Computed values

1. Ba5V5O14 (P-3m1): r²SCAN shear modulus 43 GPa, Young's modulus 113 GPa
2. ZrTaN3 (Ibca): r²SCAN shear modulus 125 GPa, Young's modulus 321 GPa